Compound & Case & Functional & Remark & Result \\
\hline
a-In-Ga-O (cation ratio In:Ga = 1:5) & Ga atom (bonded to 4 O; 3.05 Å from the defect) at interstitial H (charge -1; as a hydroxyl; nearest metals Ga at 2.4 Å, Ga at 2.5 Å, In at 2.6 Å, Ga at 3.0 Å and Ga at 3.1 Å) & r2SCAN & such values missed their lab check; a learned potential made the glass; metals trap two of the electrons, and in HSE06 such forms are almost never as stable as charge +1 & ⁷¹Ga C_Q -17.6 MHz; asymmetry parameter of the nuclear quadrupole interaction 0.51 \\
amorphous In-Ga-Zn oxide (In:Ga:Zn = 1:4:1) & Ga atom (bonded to 4 O; 3.28 Å from the defect) at interstitial H (charge +1; as a hydroxyl; nearest metals Ga at 2.2 Å, Zn at 2.4 Å, Ga at 2.7 Å, In at 2.8 Å and In at 2.9 Å) & HSE06 on r2SCAN geometries & such values missed their lab check; a learned potential made the glass & ⁷¹Ga C_Q 10.7 MHz \\
a-In-Ga-O (cation ratio In:Ga = 1:1) & Ga atom (bonded to 4 O; 2.56 Å from the defect) at interstitial H (charge -1; as a hydroxyl; nearest metals Ga at 2.3 Å, Ga at 2.6 Å, In at 2.6 Å, Ga at 2.7 Å and In at 2.7 Å) & HSE06 on r2SCAN geometries & such values missed their lab check; a learned potential made the glass; metals trap two of the electrons, and in HSE06 such forms are almost never as stable as charge +1; includes a lasting rearrangement of the glass & ⁷¹Ga C_Q -15.8 MHz \\
amorphous In-Ga-Zn oxide (In:Ga:Zn = 2:3:1) & Ga atom (bonded to 4 O at 1.84 to 1.93 Å), defect-free, quenched sample 6 & HSE06 on r2SCAN geometries & such values missed their lab check; a learned potential made the glass & ⁷¹Ga C_Q 26.1 MHz \\